Simulation summary

Formula & System & Functional & Remark & Result \\
\hline
Ti(N(CH3)2)2Cl2 adsorbed on Si-terminated C54-TiSi2(111) precovered with 8.8 Si per nm² & 1.36 nm² cell & rev-vdW-DF2 & - & d$_{min}$(N–Si), adsorbate N to surface Si 1.89 Å; maximum Ti-N bond length within the adsorbate 2.14 Å; maximum C-N bond length within the adsorbate 1.50 Å; maximum Ti-Cl bond length within the adsorbate 2.25 Å \\
SiMe3(NMe2) adsorbed on bare 4H-SiC(11-20) & coverage 0.93 per nm², intact & r2SCAN+rVV10 & at best metastable, as a reacted form is lower in r2SCAN+rVV10 & d$_{min}$(N_ads-Si_surf) 1.99 Å; largest Δr(Si–N) upon adsorption 0.151 Å; largest Δr(C–N) upon adsorption 0.054 Å; largest Δr(Si–C) upon adsorption -0.012 Å \\